Simulation summary

rhombohedral BiKSeTe (space group No. 160) by hybrid DFT (HSE06) (remark: doubtful) → hole mass (harmonic mean over directions) 1.602 m_e
In4KRb3Sb4H4 (space group R3m, no. 160) by DFT-PBEsol (remark: doubtful) → hole mass (harmonic mean over directions) 0.129 m_e
orthorhombic CdHg<sub>2</sub>S<sub>3</sub> (space group No. 44) by MS-B86bl (remark: doubtful: the gap is so narrow that the bands may be inverted) → hole mass (harmonic mean over directions) 0.093 m_e
orthorhombic LaLu<sub>2</sub>S<sub>6</sub>Sc (space group No. 31) by DFT-PBEsol → hole mass (harmonic mean over directions) 0.591 m_e, energy of mixing from LaLuS3 and ScLuS3 in the Pnma structure 7.405 meV/atom
tetragonal Al<sub>2</sub>SeSi (space group No. 122) by HSE03 → hole mass (harmonic mean over directions) 0.552 m_e
rhombohedral Ag<sub>2</sub>I<sub>6</sub>Te (space group No. 148) by r2SCAN+D3(BJ) → hole mass (harmonic mean over directions) 0.799 m_e, shear modulus (Hill average) 7.80 GPa, Young's modulus (Hill average) 20.26 GPa, elastic constant C11 35.19 GPa, elastic constant C12 14.89 GPa, elastic constant C13 9.41 GPa
monoclinic GeS<sub>2</sub>Se<sub>2</sub>Sn (space group No. 11), sheet, 1 layer by r2SCAN+rVV10 → hole mass (harmonic mean over directions) 0.521 m_e
hexagonal FI<sub>2</sub>La (space group No. 194) by TASK (remark: doubtful: the run may have ended in a false, metastable or unconverged electronic or spin state) → hole mass (harmonic mean over directions) 0.874 m_e
InAl2AsSb2 (space group Imm2) by r2SCAN+rVV10 → hole mass (harmonic mean over directions) 0.172 m_e
CuBiO2 (space group C2/m) by vdW-DF2 → hole mass (harmonic mean over directions) 1.918 m_e
tetragonal BaCa<sub>2</sub>OSb<sub>2</sub>Sr (space group No. 107) by DFT (r2SCAN) → hole mass (harmonic mean over directions) 0.266 m_e
HfZrMo4O16 (space group Pm) by TM → hole mass (harmonic mean over directions) 2.861 m_e
tetragonal Ag<sub>2</sub>AlBO<sub>4</sub> (space group No. 82) by DFT (LDA) (remark: doubtful) → hole mass (harmonic mean over directions) 4.007 m_e
AlGa3S4I4 (space group Cm) by HSE06+D3(BJ) → hole mass (harmonic mean over directions) 0.718 m_e, shear modulus (Hill average) 14.15 GPa, Young's modulus (Hill average) 34.90 GPa, highest zone-centre vibration of the computed cell 439.9 cm⁻¹, energy of mixing from GaSI and AlSI in the Pmn21 structure 0.507 meV/atom, Poisson's ratio (Hill average) 0.233
trigonal InSSbSe<sub>2</sub> (space group No. 156) by rVV10 → hole mass (harmonic mean over directions) 0.424 m_e, shear modulus (Hill average) 11.49 GPa, Young's modulus (Hill average) 31.28 GPa, elastic constant C11 71.98 GPa, elastic constant C12 40.49 GPa
monoclinic O<sub>3</sub>PbRu (space group No. 11) by r2SCAN+D3(BJ) → hole mass (harmonic mean over directions) 0.631 m_e
tetragonal CaCu<sub>2</sub>NaS<sub>4</sub>Y (space group No. 111) by DFT-PBEsol → hole mass (harmonic mean over directions) 1.427 m_e
In3GaAl2N6 (space group C2) by DFT (r2SCAN) → hole mass (harmonic mean over directions) 0.403 m_e
monoclinic ordered Cd<sub>0.8</sub>Hg<sub>0.2</sub>Te (space group No. 8) by DFT (r2SCAN) → hole mass (harmonic mean over directions) 0.161 m_e
orthorhombic In<sub>2</sub>O<sub>5</sub>Sn (space group No. 63) by DFT (r2SCAN) (remark: doubtful) → hole mass (harmonic mean over directions) 1.156 m_e
cubic CaSiSr (space group No. 216) by GLLB-SC (remark: doubtful) → hole mass (harmonic mean over directions) 0.719 m_e
cubic Ir<sub>4</sub>Li<sub>3</sub>NaSn<sub>4</sub>Ti<sub>4</sub> (space group No. 215) by DFT (r2SCAN) → hole mass (harmonic mean over directions) 0.810 m_e, median energy of the optical transitions 3.277 eV, energy of mixing from LiTiIrSn and NaTiIrSn in the F-43m structure 6.576 meV/atom
FrCrSe2 (space group R-3m) by HISS → hole mass (harmonic mean over directions) 0.490 m_e, largest spin moment on one atom 3.307 μB
rhombohedral Na<sub>2</sub>O<sub>12</sub>Sc<sub>2</sub>SnTi<sub>3</sub> (space group No. 146) by DFT-PBEsol (remark: doubtful) → hole mass (harmonic mean over directions) 4.073 m_e